- gas-phase dissociation Htfac⁺ (rearranged) → tfac + H⁺, parent molecule: trifluoroacetylacetone (enol), tfac: the neutral radical of the trifluoroacetylacetonato ligand: ωB97M-V//ωB97X-D3(BJ) (remark: not checked against measurements) fragmentation energy at 0 K 8.19 eV
- OH-terminated amorphous Al2O3 (7.2 OH nm⁻²), C atom (in C2F3O2; bonded to 2 O and C) of reacted CF3COOH (split into C2F3O2 (on Al) and H (on O)), surface coverage 0.90 nm⁻²: PBEsol ΔSCF on r2SCAN+rVV10 geometries (remark: its lab check passed, but had no case like this; one small patch, and a learned potential made the glass; the surface is metastable, as it has a lower form; other products may be lower; less sure, as electrons probably drifted into a level that the hole pulls down) C 1s core ionization energy (relative to the vacuum level of the surface with no adsorbate, calibrated using one experimental peak) 294.34 eV
- a-Si3N4 slab terminated by NH2 (4.3 nm⁻²) and NH (4.3 nm⁻²), reaction [C2H4S2]H* + MoO2Cl2 → [C2H4S2]MoO2Cl* + HCl at a full inhibitor layer of 1,2-ethanedithiol (bound by ethanedithiol + NH2* → C2H5S2* + NH3; 3.4 per nm²), less one molecule per cell,, 1.16 nm² slab cell, gas phase at 10 Pa: transition-state theory on r2SCAN+rVV10 (remark: not checked against measurements; its edge-sharing tetrahedra may be unusually reactive; one patch of a glass that a learned potential made; the reference layer relaxed to a lower form; the slab has a lower form; with estimated vibrations) E_a(from adsorbed state, 400 °C) in the Arrhenius rate law 0.97 eV, lg(A/s⁻¹) for the forward reaction of the adsorbed reactant, T = 400 °C 14.3, log10 of the first-order rate constant for reaction of the adsorbed species, in s⁻¹, at 400 °C 7.1, lg(k_rev/s⁻¹), T = 400 °C 10.8, log10 of the reactive sticking probability at 400 °C -5.6
- gaseous SiH3Cl⁺, doublet, cation of: chlorosilane: ωB97X-D3(BJ) stockholder (Hirshfeld) charge on Si 0.59 e, minimum Hirshfeld charge on a single H atom 0.02 e, most positive Hirshfeld charge on a single H atom 0.11 e, stockholder (Hirshfeld) charge on Cl 0.26 e, spin population (Hirshfeld) of the silicon atom 0.17, lowest Hirshfeld spin population on a single H atom 0.02
- W(NtBu)2(NMe2)2 adsorbed on 4H-SiC(0001), with one OH on each top Si atom, molecularly adsorbed at 0.56 per nm²: r2SCAN+rVV10 (remark: an idealized termination) substrate deformation energy E_def,sub 0.01 eV, adsorbate deformation energy 0.02 eV, E_int between the deformed adsorbate and surface -0.84 eV, change in nonlocal dispersion energy on adsorption -0.66 eV
- amorphous In-Ga-Zn-O (In:Ga:Zn = 1:1:2), Ga atom (bonded to 4 O at 1.83 to 1.88 Å), quenched structure 3, no defects: LAK on r2SCAN geometries (remark: such values missed their lab check; a learned potential made the glass) ⁷¹Ga C_Q 9.9 MHz
- amorphous HfO2 surface with an OH density of 6.7 nm⁻², reaction O-H* + Ru(tmm)(CO)3 → O-Ru(CO)3(tmm·H)* (Ru(tmm)(CO)3 = tricarbonyl(trimethylenemethane)ruthenium) at a full inhibitor layer of aniline (bound by aniline + OH* → C6H6N* + H2O; 4.2 per nm²), less one molecule per cell,, 1.19 nm² slab cell, gas phase at 10 Pa: transition-state theory on HSE06-D3(BJ)//r2SCAN+rVV10 (remark: not checked against measurements; one patch of a glass that a learned potential made; with estimated vibrations) log10 of the first-order rate constant for reaction of the adsorbed species, in s⁻¹, at 250 °C -18.0
- bare (111)-oriented iridium surface, Cl atom (bonded to Al, and to Ir of the surface) of intact adsorbed AlMeCl2, surface coverage 0.98 nm⁻²: r2SCAN ΔSCF on r2SCAN+rVV10 geometries (remark: its lab check passed, but had no case like this) Cl 2p3/2 BE (vs. E_F, one-point calibration to experiment) 198.51 eV
- gas-phase ion-pair formation e⁻ + TiCl4(NMe3) → TiCl4⁻ + NMe3⁺ + e⁻: r2SCAN-D4//ωB97X-D3(BJ) (remark: not checked against measurements) minimum energy thermochemically required for the reaction at 0 K 5.68 eV
- surface decomposition of CH3CH2CH3* to CH3CH2CH2* + H* on the Si termination of CoSi2(111): harmonic transition-state theory on RPBE//rev-vdW-DF2 log10 of the reverse rate coefficient in s⁻¹ per surface site at 300 °C, for unit coverages of the reacting species 1.8, log10 γ at 300 °C, γ = reaction probability per gas-surface collision -16.3
- a single Ru adatom on W(110) with Cu in a quarter of its top layer: transition-state theory on PBEsol with r2SCAN+rVV10's prefactor (remark: not checked against measurements; the added element's arrangement is assumed; the prefactor is assumed, and may be tenfold off) per-path rate constant for adatom exchange with a surface atom at 25 °C 2.5e-06 s⁻¹, per-path rate constant for adatom exchange with a surface atom at 100 °C 0.010 s⁻¹, per-path rate constant for adatom exchange with a surface atom at 250 °C 130 s⁻¹, per-path rate constant for adatom exchange with a surface atom at 400 °C 26000 s⁻¹
- low-density a-InGaZnO4 (ρ = 4.75 g/cm³), In atom (neighbours O at 2.05, 2.07, 2.10, 2.18 and 2.28 Å; nearest metal Zn at 3.00 Å; 3.04 Å from the defect) at interstitial H (charge 0; as H on metal; nearest metals Zn at 1.7 Å, In at 2.6 Å, In at 2.8 Å, In at 3.0 Å and Ga at 3.2 Å): LAK on r2SCAN geometries (remark: a learned potential made the glass; the structure isn't a minimum in HSE06; the isotropic part lacks core polarization; this form is never the stable one in HSE06) Fermi contact term for ¹¹⁵In -24.4 MHz, principal hyperfine parameter A_ii of ¹¹⁵In (smallest in magnitude) -23.2 MHz, ¹¹⁵In hyperfine coupling tensor principal component (intermediate in magnitude) -23.9 MHz, principal hyperfine parameter A_ii of ¹¹⁵In (largest in magnitude) -26.0 MHz
- gas-phase abstraction Ru(EtCp)(dmpd) + CH3 → Ru(CH3C(CH2)CHC(CH2)CH2)(EtCp) + CH4, dmpd: 2,4-dimethylpentadienyl: r2SCAN-D4//ωB97X-D3(BJ) (remark: the same calculation in ωB97M-V missed its lab check on activation energies) enthalpy of the doublet transition state relative to the separated reactants at 298 K 25.5 kJ mol⁻¹
- substitutional Pd on the N site (Pd_N) in freestanding monolayer h-BN: rev-vdW-DF2 (remark: a lower bound, as the guest's own compounds aren't counted; not checked against measurements) energy of formation when neutral, boron-rich, taking palladium from its fcc crystal 4.37 eV, energy of formation when neutral, nitrogen-rich, taking palladium from its fcc crystal 6.92 eV
- B_Ga complexed with Sc_Ga at the (10-10) wall between 180° domains in wurtzite-structured GaN, zigzag IDB* with a defect of charge 0 per 99 Å² of wall, located at (0.333, 0.667, 0) and (-0.333, 0.333, -0.5) in non-polar parent coordinates: r2SCAN+rVV10 smallest Sc bond length, lower-energy domain 2.04 Å, net Bader charge of Sc in the lower-energy domain 1.90 e
- elemental ruthenium (P6_3/mmc, No. 194), Ag impurity on the (0001) surface, (01-19) vicinal surface, no reconstruction, A/B step alternation, avg. terrace width 10.5 Å, B step (close-packed edge, triangular microfacet), 1 Ag per 8.1 Å of step length, Ag terrace adatom (fcc site): PBEsol (remark: converged only to about 0.04 eV) work function change relative to the clean surface -0.25 eV
- O migration (outward) at IrSi(011) (Si termination), axes b < a < c, 1.3 O atoms/nm², from its most stable site up to 2.15 Å deep to that on the surface: BEEF-vdW + harmonic transition-state theory on rescaled rev-vdW-DF2 geometries and vibrations (remark: not checked against measurements) log10 k (k in s⁻¹) at 200 °C 4.5, log10 k (k in s⁻¹) at 300 °C 6.0, log10 k (k in s⁻¹) at 400 °C 7.1
- alpha-quartz SiO2 (P3221), P on Si's site next to interstitial O, in its lowest form at each charge: HSE06 (remark: not checked against measurements) ε(0/-1) − E_v 3.12 eV, pressure coefficient of the (0/-1) transition level relative to the valence band maximum 67 meV/GPa, pressure coefficient of the depth of the (0/-1) charge transition level below the conduction band edge 38 meV/GPa
- free-standing (010) slab of polar orthorhombic (Pca21) ZrO2 with 6 cation layers, polar along c, each face carrying 1 × 2 Cl in place of 1 O per 27 Å²: one-shot HSE06 on r2SCAN+rVV10 orbitals and geometries (remark: not checked against measurements; the k-mesh can miss a band edge) electron affinity measured from the bulk E_C to the mean of the two surface vacuum levels 4.05 eV
- tetragonal dimolybdenum nitride: LAK (remark: not checked against measurements; the lattice has imaginary phonons at 295 K in one or more functionals) S_F, summed over both spins 36.8 Å⁻², Fermi velocity averaged over the Fermi surface 4.70 ×10⁵ m/s, Fermi-level DOS per atom 0.636 states/(eV atom)
- corundum-type gallium sesquioxide, interstitial carbon: r²SCAN Bader charge on C for defect charge state q = +4 2.32 e, Bader charge on C for defect charge state q = +2 1.01 e, Bader charge on C for defect charge state q = -1 -0.36 e, Bader charge on C for defect charge state q = -2 -0.73 e
- reaction CO* → C* + O* on Al-terminated γ-TiAl(110): harmonic transition-state theory on RPBE//rev-vdW-DF2 200 °C forward rate constant, log10(k/s⁻¹) 7.6, 300 °C forward rate constant, log10(k/s⁻¹) 8.5, 400 °C forward rate constant, log10(k/s⁻¹) 9.1, log10 of the reverse rate coefficient in s⁻¹ per surface site at 300 °C, for unit coverages of the reacting species -5.9, log10 γ at 300 °C, γ = reaction probability per gas-surface collision -0.6
- amorphous indium-zinc oxide (1:3 In:Zn), O atom (bonded to 1 In and 3 Zn; 2.82 Å from the defect) at interstitial H (charge -1; as a hydroxyl; nearest metals In at 2.4 Å, Zn at 2.5 Å, Zn at 2.6 Å, Zn at 2.8 Å and Zn at 2.9 Å): r²SCAN (remark: such values missed their lab check; a learned potential made the glass; it may ionize in a larger cell; metals trap two of the electrons, and in HSE06 such forms are almost never as stable as charge +1; includes a lasting rearrangement of the glass) ¹⁷O NMR quadrupolar coupling parameter C_Q 1.28 MHz, asymmetry parameter η of the electric field gradient tensor 0.56
- polar orthorhombic (Pca21) HfO2 with Cd on 9.38% of the cation sites and compensating vacancies on 4.69% of the O sites, zero external stress, single Hf29Cd3O61 SQS cell, concerted ferroelectric switching by O migration across the cation layers via Pbcm: r2SCAN+rVV10 (remark: includes an atom's hop to another site) V/N_cation at the transition state 32.73 Å3, computed E_g (at the transition state) 3.55 eV
- clean TiN (100) facet, reaction Ru(C6H6)(chd) → Ru(chd)* + C6H6* (Ru(C6H6)(chd) = (benzene)(1,3-cyclohexadiene)ruthenium) at a full inhibitor layer of bis(dimethylamino)dimethylsilane (bound by SiMe2(NMe2)2 → SiC4H12N* + C2H6N*; 1.1 per nm²), 1.78 nm² slab cell, gas phase at 10 Pa: transition-state theory on optB88-vdW//r2SCAN+rVV10 (remark: not checked against measurements; a by-product's leaving isn't counted; an unconfirmed saddle; its electronic state is in doubt; the product can fall back, so it assumes a further step that takes 1 s; with estimated vibrations) log10 of the site-normalised net rate (s⁻¹) at 150 °C, parallel reactions not considered -11.5, log10 of the site-normalised net rate (s⁻¹) at 250 °C, parallel reactions not considered -9.7, log10 of the site-normalised net rate (s⁻¹) at 350 °C, parallel reactions not considered -9.8
- the gas-phase dissociative electron attachment e⁻ + MoO2Cl(OiPr) → MoO2(OiPr) + Cl⁻: PBE0-D3(BJ)//ωB97X-D3(BJ) (remark: not checked against measurements) minimum energy thermochemically required for the reaction at 0 K 0.78 eV
- the reaction 2 Ni(acac)2(g) + SiCl4(g) + 4 H2(g) → Ni2Si(s) + 4 CH3C(O)CHCCH2(g) + 4 HCl(g) + 4 H2O(g), acac: acetylacetonate: r2SCAN+rVV10//rev-vdW-DF2 (remark: this method missed its lab check, putting depositions too far uphill) reaction energy from total electronic energies 9.17 eV, Gibbs free energy change at 200 °C for gaseous reactants and products each at 1 bar 4.18 eV, Gibbs free energy change at 300 °C for gaseous reactants and products each at 1 bar 3.17 eV, Gibbs free energy change at 400 °C for gaseous reactants and products each at 1 bar 2.18 eV
- gas-phase dissociation [Cu(iPr-amd)]2 → Cu(iPr-amd) + Cu(iPr-amd), iPr-amd: N,N'-diisopropylacetamidinato: ωB97M-V//ωB97X-D3(BJ) (remark: not checked against measurements) 0 K bond dissociation energy 4.13 eV
- amorphous In-Ga-Zn-O (In:Ga:Zn = 4:1:1), Zn atom (with a share of the trapped electrons; neighbours O at 1.97, 1.98 and 2.47 Å; nearest metal In at 2.53 Å; 2.32 Å from the defect) at interstitial H (charge -1; as a hydroxyl; nearest metals Zn at 2.3 Å, In at 2.5 Å, In at 2.6 Å, In at 2.6 Å and In at 2.8 Å): r²SCAN (remark: a learned potential made the glass; it may ionize in a larger cell; metals trap two of the electrons, and in HSE06 such forms are almost never as stable as charge +1) sphere-projected s population difference for the same atom (defective minus defect-free) 0.09
- B-ditantalum pentoxide, rhenium substituting for tantalum: r2SCAN with HSE06 band edges (remark: spin-orbit coupling matters here, and is left out; less sure for a partly filled d or f shell; the host's gap is unsure) ε(+2/+1) − E_v 2.44 eV, E_c − ε(+2/+1) 2.30 eV
- amorphous In-Ga-Zn-O (In:Ga:Zn = 2:1:2), O atom (bonded to 1 In and 2 Ga; to 2 In and 2 Ga without the defect; 3.85 Å from the defect) at interstitial H (charge -1; as a hydroxyl; nearest metals Zn at 2.3 Å, In at 2.5 Å, Zn at 2.5 Å, In at 2.6 Å and Ga at 2.7 Å): LAK on r2SCAN geometries (remark: such values missed their lab check; a learned potential made the glass; it may ionize in a larger cell; metals trap two of the electrons, and in HSE06 such forms are almost never as stable as charge +1; includes a lasting rearrangement of the glass; the sign means little, as η is near 1) ¹⁷O NMR quadrupolar coupling parameter C_Q 1.86 MHz
- Mo(110) surface reaction step AlH3Cl(s) + MoO2Cl(s) → MoHO2Cl(s) + AlH2Cl(s), with (s) denoting an adsorbed surface species: RPBE//rev-vdW-DF2 (remark: a bond is so stretched that an adsorbate may be little more than its pieces; the barrier may be far too high, as the path may not begin at the reactant's lowest pose; the path may not begin at the reactant's pose; only an estimate, as no saddle converged) activation energy E_a (reference: reactants adsorbed separately) 0.93 eV